[PBEsol + defect scattering theory] Al3Sc [Pm-3m, cubic], H interstitial (remark: not checked against measurements; another form has nearly the same energy): residual resistivity in the dilute limit = 1.98 μΩ cm per at.%
[PBEsol] NiAl [Pm-3m, cubic], shear plane (123), shear direction [11-1], remaining stresses zero: true shear stress (at 21% shear strain) = 10.5 GPa, true shear stress (at 24.5% shear strain) = 11.5 GPa, true shear stress (at 28% shear strain) = 11.6 GPa, true shear stress (at 29.8% shear strain) = 11.5 GPa, true shear stress (at 31.5% shear strain) = 10.9 GPa
[r2SCAN] amorphous gallium zinc oxide with an atomic Ga:Zn ratio of 1:1, O atom (bonded to 1 Ga and 2 Zn; 3.97 Å from the defect) at an O vacancy holding one H (charge +1; as H on metal; the missing O was bonded to 2 Ga and 1 Zn; nearest metals Zn at 1.9 Å, Ga at 2.1 Å, Ga at 2.2 Å, Ga at 3.2 Å and Zn at 3.2 Å) (remark: such values missed their lab check; a learned potential made the glass): quadrupole coupling C_Q of ¹⁷O = 5.08 MHz, field-gradient asymmetry η = 0.32
[r2SCAN+rVV10 on rev-vdW-DF2 geometries] adsorbate-free Cu2O(111), ordered monolayer of the amine C10H6F17N (R-NH2 → RNH2*, R = 1H,1H,2H,2H-perfluorodecyl) (remark: this kind of calculation missed its lab check; a non-stoichiometric surface may be more stable; at one density or more, includes a rearrangement of the surface; at one density or more, the reference surface relaxed to a lower form): packing density with the lowest energy per molecule (out of 1.61, 2.15 and 3.23) = 1.61 molecules/nm²
[ωB97M-V//ωB97X-D3(BJ)] gaseous BrCN, name: cyanogen bromide: Br 4p share of the orbital emptied by vertical ionization = 57 %, N 2p share of the orbital emptied by vertical ionization = 32 %, C 2p share of the orbital emptied by vertical ionization = 10 %, root-mean-square radius of the orbital emptied by vertical ionization = 1.7 Å
[PBE0-D3(BJ)] gas-phase reaction Al(dmap)(CH3)2 → Al(CH3N(CH3)CHCH(CH3)O)(CH3) + CH4, dmap: 1-dimethylamino-2-propoxide (remark: the same calculation in ωB97M-V missed its lab check on main-group barriers): activation enthalpy at 298 K (one step) = 249.3 kJ/mol, activation entropy at 298 K and 1 bar (one step) = -5 J/(mol K)
[r2SCAN] anatase TiO2, substitutional N impurity at the O site neighboring a substitutional F impurity at the O site, charge 0, atom: F with 3 Ti at 2.03 to 2.23 Å, 1 O at 2.47 Å and 1 N at 2.53 Å, part of the defect: Bader charge of F (ground state) = -0.78 e
[r2SCAN+rVV10] P42/nmc tetragonal HfO2:N (3.12% of anion sites) with charge-compensating V_O (1.56% of O sites), clamping: polar-phase (111) plane at -2% biaxial strain, orientation: lowest in energy for this phase, cell: Hf32O61N2 (remark: the tetragonal cell is distorted, and is tetragonal only on average): mean Born effective charge of Hf = 5.18 e, mean Born effective charge of O = -2.61 e, mean Born effective charge of N = -3.23 e
[HSE06 (relaxed in HSE06)] O at an interstitial site in a-Ga2O3, site optimized at q = 0 to a peroxide unit, with Ga neighbors 1.97 and 2.01 Å from one O and 1.88 and 2.12 Å from the other (remark: a learned potential made the glass; not checked against measurements, and a related check on crystals missed; one site in one model): transition level below conduction band (0/-1) = 1.32 eV, transition level below conduction band (-1/-2) = 2.36 eV, transition level above valence band (0/-2) = 1.86 eV, transition level above valence band (0/-1) = 2.38 eV, transition level above valence band (-1/-2) = 1.34 eV
[r2SCAN+rVV10] a free-standing (111) film of 4 cation layers cut from polar orthorhombic (Pca21) HfO2, polar axis c, with 1 × (OH⁻ added on the positive face and H⁺ added on the negative face) per 45 Å² cell (remark: not checked against measurements): surface stress along the cell's 7.11 Å edge (positive if tensile) = 5.47 N/m, surface stress perpendicular to the cell's 7.11 Å edge (positive if tensile) = 2.99 N/m, magnitude of the shear surface stress along the cell's 7.11 Å edge = 0.08 N/m
[DD-PBE0 on r2SCAN+rVV10 geometries] Ga-doped anatase TiO2 with 4 Ga substituting for Ti and 2 oxygen vacancies per 8 formula units, lowest-energy config. found, stress σ = 0, s.g. P1 (remark: not checked against measurements; the anatase cell is probably only metastable; the anatase cell is partly reconstructed): calculated band gap = 4.87 eV
[DD-PBE0 on HSE06 geometries] zinc-blende Si0.5Ge0.5, C interstitial, an ordered alloy, charge -1, spin 1/2, about Cs symmetry, nucleus: Ge with 4 Si at 2.37 to 2.40 Å, 3.72 Å from the atom with the most spin, mean of 2 alike (remark: the isotropic part lacks core polarization): isotropic ⁷³Ge hyperfine coupling a = -12.4 MHz, axial ⁷³Ge hyperfine coupling b (A∥ = a + 2b) = -1.19 MHz
[RPBE on r2SCAN geometries] Sc [P63/mmc, hexagonal], slip by 1/3[-12-10] on (10-11) (remark: not checked against measurements): unstable stacking fault energy (also relaxed sideways) = 494 mJ/m²
[a collision-limit estimate on r2SCAN-D4//PBE0-D3(BJ)] the gas-phase reaction W(CO)5(PH3) → W(CO)4(PH3) + CO (remark: not checked against measurements): log10 of an upper bound on the high-pressure rate constant in s⁻¹ (200 °C) = -3.6, log10 of an upper bound on the high-pressure rate constant in s⁻¹ (300 °C) = 0.3, log10 of an upper bound on the high-pressure rate constant in s⁻¹ (400 °C) = 3.1
[RPBE//rev-vdW-DF2] NH3 adsorbed on Ru(0001) precovered with 1.3 PhEt per nm², 1.59 nm² cell, PhEt: ethylbenzene (remark: the same calculation in rev-vdW-DF2 missed its lab check on clean surfaces): adsorption energy (negative if bound) = -0.43 eV
[r2SCAN] amorphous InGaZnO4 (cooled at 270 K/ps), O atom (of a hydroxyl; neighbours Ga at 1.86 Å (which has 4 O), In at 2.20 Å (5 O); H at 0.967 Å; 0.97 Å from the defect) at interstitial H (charge -1; as a hydroxyl; nearest metals Ga at 2.5 Å, In at 2.7 Å, Zn at 3.0 Å, In at 3.4 Å and In at 3.5 Å) (remark: such values missed their lab check; a learned potential made the glass; it may ionize in a larger cell; metals trap two of the electrons, and in HSE06 such forms are almost never as stable as charge +1; the sign means little, as η is near 1): quadrupole coupling C_Q of ¹⁷O = 7.03 MHz, field-gradient asymmetry η = 0.97
[ωB97M-V//ωB97X-D3(BJ)] GaF(NH2)⁻(g) → GaF(g) + NH2⁻(g) (remark: not checked against measurements): dissociation energy at 0 K = 2.57 eV
[scalar-relativistic r2SCAN] an isolated pair of neutral N and Tl atoms, lowest electronic state found, spin-unrestricted: net number of unpaired spins (1.1 Å apart) = 0.00, net number of unpaired spins (1.2 Å apart) = 0.00, net number of unpaired spins (1.3 Å apart) = 0.00, net number of unpaired spins (1.4 Å apart) = 0.00, net number of unpaired spins (1.5 Å apart) = 0.00, net number of unpaired spins (1.6 Å apart) = 0.00
[HSE06] ordered Hf0.5Zr0.5O2 [P-1, triclinic], substitutional Ti impurity at the Hf site, chemically ordered alloy (remark: this charge state isn't settled): distance from the Ti atom to its nearest neighbour, O (charge +2) = 1.90 Å, displacement of the Ti atom from the lattice site (charge +2) = 0.25 Å, distance from the Ti atom to its nearest neighbour, O (charge 0) = 1.87 Å, displacement of the Ti atom from the lattice site (charge 0) = 0.10 Å, distance from the Ti atom to its nearest neighbour, O (charge -1) = 2.02 Å, displacement of the Ti atom from the lattice site (charge -1) = 0.06 Å
[LAK on r2SCAN geometries] amorphous In-Ga-Zn oxide (In:Ga:Zn = 3:2:1), O atom (bonded to 2 In, 1 Ga and 1 Zn; 2.40 Å from the defect) at an O vacancy holding one H (charge +1; as H on metal; the missing O was bonded to 2 In and 2 Ga; nearest metals In at 2.0 Å, Ga at 2.3 Å, In at 2.3 Å, Ga at 2.4 Å and In at 2.9 Å) (remark: such values missed their lab check; a learned potential made the glass): quadrupole coupling C_Q of ¹⁷O = 2.75 MHz
[transition-state theory on r2SCAN+rVV10] TiN(100) (clean surface), reaction Mo(MeCp)(CO)2(NO) → Mo(MeCp)(CO)2(NO)* (between the inhibitors; Mo(MeCp)(CO)2(NO) = dicarbonyl(methylcyclopentadienyl)(nitrosyl)molybdenum) at a full inhibitor layer of bis(dimethylamino)dimethylsilane (bound by SiMe2(NMe2)2 → SiC4H12N* + C2H6N*; 1.1 per nm²), 10 Pa gas pressure, 1.78 nm² cell (remark: not checked against measurements; from a constrained structure, not a true saddle; its electronic state is in doubt; the top may be a constrained point on the way into the layer; with estimated vibrations): log10 of the net rate per site in s⁻¹, ignoring competing reactions (150 °C) = 0.7, log10 of the net rate per site in s⁻¹, ignoring competing reactions (250 °C) = 1.1, log10 of the net rate per site in s⁻¹, ignoring competing reactions (350 °C) = 0.5
[LAK on r2SCAN geometries] amorphous In-Ga-Zn-O (In:Ga:Zn = 2:1:3), Zn atom (bonded to 4 O; 3.21 Å from the defect) at interstitial H (charge -1; as a hydroxyl; nearest metals Zn at 2.4 Å, Zn at 2.6 Å, In at 2.7 Å, In at 2.7 Å and Zn at 2.8 Å) (remark: such values missed their lab check; a learned potential made the glass; it may ionize in a larger cell; metals trap two of the electrons, and in HSE06 such forms are almost never as stable as charge +1; includes a lasting rearrangement of the glass): quadrupole coupling C_Q of ⁶⁷Zn = 6.5 MHz
[RPBE-D3//r2SCAN+rVV10] MeOH adsorbed on amorphous Si2N2O with 1.7 NH2, 3.4 OH and 3.4 NH per nm², coverage 0.85 per nm², intact (remark: not checked against measurements; one small patch, and a learned potential made the glass; the surface is metastable, as it has a lower form): adsorption energy (negative if bound) = -0.83 eV
[binary-encounter-Bethe (BEB) theory on Hartree-Fock orbitals with an ωB97M-V threshold] gaseous Sb4, name: tetraantimony (remark: not checked against measurements): electron-impact ionization rate coefficient (Maxwellian electrons, kT = 2 eV) = 2.9e-15 m³/s, electron-impact ionization rate coefficient (Maxwellian electrons, kT = 3 eV) = 1.6e-14 m³/s, electron-impact ionization rate coefficient (Maxwellian electrons, kT = 5 eV) = 6.8e-14 m³/s, electron-impact ionization rate coefficient (Maxwellian electrons, kT = 10 eV) = 2.4e-13 m³/s